DFT results

When Y2Pt8GaAl (Cmmm) is calculated with PET-OMat-S (machine-learned potential), the softest optical mode frequency at q = 0 (negative if unstable) is 27.17 1/cm.
When Ir (Fd3̄m) is calculated with r2SCAN meta-GGA, the electronic DOS in a window of about ±0.2 eV centered on the Fermi energy is 1.622 states/eV per atom.
When NiCoRu₂Si₈ (Cm) (uniaxial strain ε = +2% along [010]) is calculated with DFT (PBEsol), the electronic DOS in a window of about ±0.4 eV centered on the Fermi energy is 0.315 states/eV per atom, the strain energy Es is 2.586 meV per atom and the axial stress under uniaxial loading (tensile positive) is 3.124 GPa.
We ran MS2 on InGaNAs (R3m) (remark: doubtful) and found that its Fermi velocity averaged over the Fermi surface is 3.869 10⁵ m/s.
When Ge8Se3Te5 (Cm) is calculated with DFT-LDA (remark: doubtful: it includes the strain energy of another functional's geometry), the E_form is -0.15 eV/atom.
When Co3InPbS2 (R-3m) (-4.5% biaxial strain in the (0001) plane) is calculated with DFT (PBEsol) (remark: doubtful: the gap is so narrow that the bands may be crossed or inverted), the theoretical smallest valence-to-conduction band gap at the same k-point is 0.406 eV.
Experiment gives InSe (γ (3R), R3m) a highest zone-centre phonon of 225 cm⁻¹ (single crystal, A1 nonpolar mode, Raman scattering). When InSe (I4/mcm) is calculated with DFT (PBEsol) (remark: without LO-TO splitting), the highest-frequency Γ mode without LO–TO splitting is 231 1/cm.
When InGaAl2Sb4 (P3m1) (-1% biaxial strain in the (0001) plane) is calculated with PET-MAD-S 1.6 (machine-learned potential) (remark: without LO-TO splitting), the highest-frequency Γ mode without LO–TO splitting is 325 1/cm.
When a sheet of PtS₂ (biaxial strain ε∥ = +2%) is calculated with GFN1-xTB (tight binding), the electron band mass is 0.82 m_0.
We ran r²SCAN+rVV10 on ZrHf₃O₈ (Amm2) and found that its total-energy difference E − E(ordered I4̄2m) is -0.097 meV per atom.
We ran PW91 on WMoO6 (Fm-3m) (remark: doubtful: the gap is so narrow that the bands may be crossed or inverted) and found that its theoretical bandgap energy is 0.02 eV.
In the lab, Ni (bcc, Im-3m) shows a saturation moment per atom of 0.52 μB (film, grown on GaAs(100), thickness up to 3.5 nm). When Ni (Im3̄m) is calculated with WC+SOC, the total magnetic moment per atom is 0.53 μB per atom.
We ran DFT-LDA on PdSTe (P3m1) and found that its electronic DOS in a window of about ±0.2 eV centered on the Fermi energy is 0.420 states/eV per atom.
We ran revPBE on MnCdO₂ (Pmmm) and found that its total magnetic moment per atom is 0.00 μB per atom.
In experiments on Ni2MnSb (Fm-3m), the saturation moment per atom is 0.88 μB (L2_1). When Heusler Ni2MnSb (Fm-3m) is calculated with WC, the total magnetic moment per atom is 0.96 μB per atom.
We ran r²SCAN+D3(BJ) on Bi₂Y₂NCl (P3m1) and found that its E_form is -0.90 eV/atom.
When Pt2Au (P-3m1) is calculated with SevenNet-l3i5 (machine-learned potential), the softest optical mode frequency at q = 0 (negative if unstable) is 43.54 1/cm.
We ran DFT (PBEsol) on BiP₆ (C2/m) and found that its electronic DOS in a window of about ±0.2 eV centered on the Fermi energy is 0.405 states/eV per atom.
When unstrained Bi2SrO6 (P-31m) is measured, the optical gap is 1.93 eV (diffuse reflectance). When Bi₂SrO₆ (P3̄1m) (uniaxial strain ε = +3% along [0001]) is calculated with SCAN, the theoretical bandgap energy is 1.81 eV.
We ran rVV10 on GeBiSbTe₄ (R3m) and found that its electronic DOS in a window of about ±0.2 eV centered on the Fermi energy is 0.119 states/eV per atom.
We ran WC on CoAg2Cu5 (P3m1) (-2.25% uniaxial strain along [1-100]) and found that its total magnetic moment per atom is 0.20 μB per atom.
We ran PW91 on Sr2Cu3O4I2 (I4/mmm) and found that its E_form is -1.50 eV/atom.
When CuBiH4 (Cmmm) is calculated with r²SCAN+D3(BJ)-ATM, the cell volume per atom is 11.1 Å³/atom.
When Mg2TiGeO6 (R3) (+0.8% uniaxial strain along [0001]) is calculated with DFT (PBEsol), the theoretical bandgap energy is 3.24 eV.